Computed values

KCuBrCl2 (I4/mcm); r2SCAN+rVV10; volume 24 Å3/atom